Computed values

## β-MoB [No. 63]
RPBE + Boltzmann transport results
remark: the same calculation in r2SCAN missed its lab check
a-axis phonon-limited resistivity at 673 K: 44.6 micro-ohm cm
ρ_b(673 K), phonon-limited: 35.4 micro-ohm cm
ρ_c(673 K), phonon-limited: 30.0 micro-ohm cm
directionally averaged electron-phonon resistivity at 673 K: 35.7 micro-ohm cm

## LaPd [No. 63]
r²SCAN with spin–orbit coupling + Boltzmann transport results
remark: the same calculation in r2SCAN missed its lab check
a-axis phonon-limited resistivity at 673 K: 56.5 micro-ohm cm
ρ_b(673 K), phonon-limited: 72.5 micro-ohm cm
ρ_c(673 K), phonon-limited: 41.4 micro-ohm cm
directionally averaged electron-phonon resistivity at 673 K: 53.9 micro-ohm cm

## D0a MoNi3, with lattice parameters ordered a < b
r²SCAN with spin–orbit coupling + Boltzmann transport results
remark: the same calculation in r2SCAN missed its lab check
a-axis phonon-limited resistivity at 673 K: 115 micro-ohm cm
ρ_b(673 K), phonon-limited: 24.5 micro-ohm cm
ρ_c(673 K), phonon-limited: 152 micro-ohm cm
directionally averaged electron-phonon resistivity at 673 K: 53.4 micro-ohm cm

## 4H-Ag
r²SCAN with spin–orbit coupling + Boltzmann transport results
a-axis phonon-limited resistivity at 673 K: 4.55 micro-ohm cm
ρ_c(673 K), phonon-limited: 4.38 micro-ohm cm
directionally averaged electron-phonon resistivity at 673 K: 4.49 micro-ohm cm

## LaOs2Si2 [No. 139]
RPBE + Boltzmann transport results
remark: the same calculation in r2SCAN missed its lab check
a-axis phonon-limited resistivity at 673 K: 65.9 micro-ohm cm
ρ_c(673 K), phonon-limited: 30.4 micro-ohm cm
directionally averaged electron-phonon resistivity at 673 K: 47.4 micro-ohm cm

## Ta2AlC MAX phase [P63/mmc]
RPBE + Boltzmann transport results
remark: the same calculation in r2SCAN missed its lab check
a-axis phonon-limited resistivity at 673 K: 27.7 micro-ohm cm
ρ_c(673 K), phonon-limited: 136 micro-ohm cm
directionally averaged electron-phonon resistivity at 673 K: 37.7 micro-ohm cm

## NbRh3 [No. 194]
r²SCAN + Boltzmann transport results
remark: this method missed its lab check
a-axis phonon-limited resistivity at 673 K: 27.2 micro-ohm cm
ρ_c(673 K), phonon-limited: 24.9 micro-ohm cm
directionally averaged electron-phonon resistivity at 673 K: 26.4 micro-ohm cm

## NiCuSb2 [No. 164]
r²SCAN + Boltzmann transport results
remark: this method missed its lab check
a-axis phonon-limited resistivity at 673 K: 18.6 micro-ohm cm
ρ_c(673 K), phonon-limited: 31.8 micro-ohm cm
directionally averaged electron-phonon resistivity at 673 K: 21.6 micro-ohm cm

## tetragonal Al3Zr, Al3Zr-type structure
PBEsol + Boltzmann transport results
remark: the same calculation in r2SCAN missed its lab check
a-axis phonon-limited resistivity at 673 K: 20.7 micro-ohm cm
ρ_c(673 K), phonon-limited: 42.6 micro-ohm cm
directionally averaged electron-phonon resistivity at 673 K: 25.0 micro-ohm cm

## CaCu5-type YCu5
r²SCAN + Boltzmann transport results
remark: this method missed its lab check
a-axis phonon-limited resistivity at 673 K: 30.2 micro-ohm cm
ρ_c(673 K), phonon-limited: 13.6 micro-ohm cm
directionally averaged electron-phonon resistivity at 673 K: 21.5 micro-ohm cm

## YAu2Si2 [No. 139]
r²SCAN with spin–orbit coupling + Boltzmann transport results
remark: the same calculation in r2SCAN missed its lab check
a-axis phonon-limited resistivity at 673 K: 47.3 micro-ohm cm
ρ_c(673 K), phonon-limited: 45.0 micro-ohm cm
directionally averaged electron-phonon resistivity at 673 K: 46.5 micro-ohm cm

## YIr2Si2 [No. 139]
RPBE + Boltzmann transport results
remark: the same calculation in r2SCAN missed its lab check
a-axis phonon-limited resistivity at 673 K: 58.5 micro-ohm cm
ρ_c(673 K), phonon-limited: 26.5 micro-ohm cm
directionally averaged electron-phonon resistivity at 673 K: 41.7 micro-ohm cm